Calculated properties

| Formula | Symmetry | Case | Method | Remark | Result |
|---|---|---|---|---|---|
| an extra Ca atom in organosilicate glass (SiCOH) with one methyl group to each Si | - | mean over cells' lowest sites | r2SCAN meta-GGA | not checked against measurements; the glass is a bond-switching model | (0/+2) transition level above the valence band 3.38 eV |
| cubic Y2O3 | Ia-3 | Al-on-Y substitution next to H at an interstitial site (Al_Y–H_i), lowest-energy configuration for each charge state | DD-r2SCAN | not checked against measurements | (+1/+2) double donor level above the valence band 1.41 eV; dε(+2/+1)/dP, referenced to the VBM -18 meV/GPa; pressure coefficient of EC − ε(+2/+1) 47 meV/GPa |
| interstitial W inside the layer in free-standing monolayer WSe2 (2H) under 4% biaxial tension | - | - | r2SCAN+rVV10 with spin–orbit coupling | such values missed their lab check | (0/+1) donor level above the valence band 0.14 eV; (0/+1) donor level below the conduction band 0.83 eV; vacuum-referenced (+1/0) charge transition level -5.12 eV |
| Cu2O | Pn-3m | Be on Cu's site | HSE06 hybrid DFT | spin-orbit coupling matters here, and is left out; this method missed its lab check | (0/+1) donor level above the valence band 1.66 eV; (0/+1) donor level below the conduction band 0.38 eV; (-1/0) acceptor level above the valence band 1.90 eV; (-1/0) acceptor level below the conduction band 0.13 eV |
| quartz (SiO2) | P3_221 | F-on-O substitution (FO), lowest-energy configuration for each charge state | r2SCAN meta-GGA | not checked against measurements | (-1/+1) transition level above the valence band 4.32 eV; dε(+1/-1)/dP, referenced to the VBM 11 meV/GPa; pressure coefficient of EC − ε(+1/-1) 82 meV/GPa |
| β-Si3N4 | P6_3/m | As at an interstitial site (As_i) | DD-RSH-CAM | a lower state may be missing; this method missed its lab check | (+1/+2) double donor level above the valence band 2.33 eV; (+1/+2) double donor level below the conduction band 4.55 eV; (0/+1) donor level above the valence band 3.48 eV; (0/+1) donor level below the conduction band 3.40 eV; (-1/0) acceptor level above the valence band 3.91 eV; (-1/0) acceptor level below the conduction band 2.97 eV |
| zincblende InP | - | Ta at an interstitial site (Ta_i) | DD-RSH-CAM | a lower state may be missing; spin-orbit coupling matters here, and is left out; less sure for a partly filled d or f shell; a charge may not be stable; an unsure finite-size correction; this method missed its lab check | (+4/+5) transition level above the valence band 0.24 eV; (+4/+5) transition level below the conduction band 1.21 eV |
| Al$_7$InN$_8$ | Cm | substitutional Er impurity at the In site, an ordered alloy | HSE06 hybrid DFT | the host's gap may be too narrow; 4f levels left out | (0/+1) donor level above the valence band 0.24 eV; (0/+1) donor level below the conduction band 4.31 eV |
| α-MoTe2 | - | N-on-Te substitution (NTe) | HSE06 hybrid DFT | a less sure level; not checked against measurements | (-1/0) acceptor level above the valence band 0.54 eV; (-1/0) acceptor level below the conduction band 0.67 eV |
| baddeleyite-type HfO2 | - | Re-on-Hf substitution (ReHf), lowest-energy configuration for each charge state | DD-r2SCAN | not checked against measurements | (0/+1) donor level above the valence band 3.31 eV; dε(+1/0)/dP, referenced to the VBM 38 meV/GPa; pressure coefficient of EC − ε(+1/0) -30 meV/GPa |
| adatom of Ti on the Se face of free-standing Janus 2H-MoSSe monolayer | - | - | dielectric-dependent range-separated hybrid r2SCAN | such values missed their lab check | (+1/+2) double donor level above the valence band 0.36 eV; (+1/+2) double donor level below the conduction band 2.23 eV; vacuum-referenced (+2/+1) charge transition level -5.97 eV |
| 4H-SiC | - | Rh-on-C substitution (RhC), substitutional site 2a, coordination number 4 with Si ligands, mean bond length at the site 1.89 Å | DD-RSH-CAM | less sure for a partly filled d or f shell; a charge may not be stable | (0/+1) donor level above the valence band 2.62 eV; (0/+1) donor level below the conduction band 0.72 eV; (-1/0) acceptor level above the valence band 2.73 eV; (-1/0) acceptor level below the conduction band 0.61 eV |